Computed values

With r2SCAN, we obtain for orthorhombic Au-Al compound Au3Al2 (Pnma) a formation energy of -0.4 eV/atom.
Calculations on tetragonal lutetium platinum silicide (LuPt2Si2) (I4/mmm) with r2SCAN yield a formation energy of -1.0 eV/atom.
Calculations on ScMn2Si2 (I4/mmm) with r2SCAN yield a formation energy of -0.6 eV/atom.
Calculations on Rb2Li2HfTe4 (C222) with r2SCAN+rVV10 yield a formation energy of -1.2 eV/atom.
Calculations on Y(OH)2F (P21/m) with r2SCAN yield a formation energy of -2.6 eV/atom.
Calculations on MgPdPt4 (P21/m) with r2SCAN yield a formation energy of -0.4 eV/atom.
With r2SCAN, we obtain for orthorhombic Y4SiSe3 (Cmmm) a formation energy of -1.8 eV/atom.
Calculations on monoclinic Pd-Ag-Ga compound Pd2AgGa8 (C2/m) with r2SCAN yield a formation energy of -0.2 eV/atom.
Calculations on monoclinic lithium copper fluoride (LiCuF3) (Cc) with r2SCAN yield a formation energy of -2.4 eV/atom.
With r2SCAN+U+rVV10, we obtain for K2WCl4F2 (C2/m) a formation energy of -2.1 eV/atom.
Calculations on monoclinic BiAtBr4 (C2/c) with r2SCAN+rVV10 yield a formation energy of -0.5 eV/atom.
With r2SCAN, we obtain for orthorhombic lanthanum platinum nitride (La4PtN2) (Cmcm) a formation energy of -1.2 eV/atom.
Calculations on tetragonal strontium lead fluoride (Sr3PbF8) (I4/mmm) with r2SCAN yield a formation energy of -3.8 eV/atom.
With r2SCAN, we obtain for tetragonal Fe-Zn-Al compound Fe15ZnAl4 (P4/mmm) a formation energy of -0.1 eV/atom.
Calculations on V2OF5 (P1) with r2SCAN+U yield a formation energy of -3.0 eV/atom.
Calculations on tetragonal Sc-Ni-Sn compound Sc2Ni2Sn (P4/mbm) with r2SCAN yield a formation energy of -0.6 eV/atom.
With r2SCAN, we obtain for LaAu6Zn6 (Immm) a formation energy of -0.4 eV/atom.
Calculations on moëloite (Pb6Sb6S17) with r2SCAN yield a formation energy of -0.4 eV/atom.
Calculations on monoclinic Ru-Au-Zn compound RuAu3Zn6 (P2_1/m) with r2SCAN yield a formation energy of -0.2 eV/atom.
With r2SCAN+rVV10, we obtain for AgBiNiTe3 (Pnma) a formation energy of -0.1 eV/atom.
With r2SCAN+rVV10, we obtain for Y4ScTe5 (I4/m) a formation energy of -1.5 eV/atom.
Calculations on cubic Mg-Rh-Ir-Al compound MgRhIrAl (F-43m) with r2SCAN yield a formation energy of -0.8 eV/atom.
Calculations on rhombohedral Ca-Ni-Sn compound CaNi2Sn (R-3m) with r2SCAN yield a formation energy of -0.3 eV/atom.
With r2SCAN+rVV10, we obtain for monoclinic Rb3Y2SbTe6 (C2/m) a formation energy of -1.3 eV/atom.
Calculations on Sc5MgAu4 (P4/mmm) with r2SCAN yield a formation energy of -0.7 eV/atom.
With r2SCAN, we obtain for KLi3Cu4F12 (C2/m) a formation energy of -2.3 eV/atom.
With r2SCAN, we obtain for Ra2YBiO6 (Fm-3m) a formation energy of -2.6 eV/atom.
Calculations on tetragonal Sc-Zr-Au compound ScZrAu4 (P4/mmm) with r2SCAN yield a formation energy of -0.8 eV/atom.
Calculations on rhombohedral La-Ni-Rh-Ir compound La6NiRhIr2 (R3) with r2SCAN yield a formation energy of -0.6 eV/atom.
With r2SCAN, we obtain for Na3YPu2S6 (C2/m) a formation energy of -2.0 eV/atom.
With r2SCAN+rVV10, we obtain for monoclinic sodium manganese tin sulfide (Na2MnSnS4) (C2) a formation energy of -1.0 eV/atom.
With r2SCAN, we obtain for monoclinic Ba2Cu(BO3)2 (C2/m) a formation energy of -2.6 eV/atom.